DFT results

| Compound | Space group | Theory | Absorption of a small sphere in water (400 to 700 nm) [μm²/μm³] | Absorption of a small sphere in water (700 to 1350 nm) [μm²/μm³] |
|---|---|---|---|---|
| Y₂Mg₁₇ | R3̄m | DFT-r2SCAN | 9.7 | 3.0 |
| CuAuTe₂ | C2/m | r2SCAN+rVV10 | 20 | 4.6 |
| YRuB | P6̄m2 | DFT-r2SCAN | 12 | 5.1 |
| LaPdGa | P6̄2m | DFT-r2SCAN | 19 | 5.6 |
| Mg₉In₂Bi | P4/mmm | DFT-r2SCAN | 8.7 | 2.8 |
| Ag₂ZnGa₅ | C2/m | DFT-r2SCAN | 6.1 | 1.7 |
| Sc₄PdAl₁₂ | Im3̄m | DFT-r2SCAN | 13 | 4.2 |
| Rb₄AuBr₇ | C2/m | r2SCAN+rVV10 | 13 | 14 |
| Y₃Ag₄Zn₂ | C2/m | DFT-r2SCAN | 34 | 4.0 |
| ThCd3 | P63/mmc | DFT-r2SCAN | 24 | 4.2 |
| Li₂RhAl | F4̄3m | DFT-r2SCAN | 23 | 4.8 |
| BaAgInGe2 | I-4m2 | DFT-r2SCAN | 13 | 6.5 |
| Ca₂AgAu₃Sn₄ | P4̄m2 | DFT-r2SCAN | 19 | 6.8 |
| Sr₂PdAl₂ | C2/c | DFT-r2SCAN | 24 | 6.5 |
| BaAg₅Al₇ | Imm2 | DFT-r2SCAN | 11 | 3.7 |
| PdCu₄Au₅ | P4/mmm | DFT-r2SCAN | 27 | 2.8 |
| FeCoB | Fmmm | DFT-r2SCAN | 13 | 4.5 |
| Ca₄AgGa | C2/c | DFT-r2SCAN | 51 | 5.9 |
| YPt₃As | I4mm | DFT-r2SCAN | 15 | 4.6 |
| Y₂PdAg | P2₁/m | DFT-r2SCAN | 29 | 6.6 |
| BaIr₂ | P6/mmm | DFT-r2SCAN | 11 | 5.9 |
| Zr₂NiAu₃Al₂ | P3m1 | DFT-r2SCAN | 11 | 5.5 |
| EuPtGe | P2₁3 | DFT-r2SCAN | 16 | 5.8 |
| Sr₂RhAgN | P4/mmm | DFT-r2SCAN | 27 | 4.9 |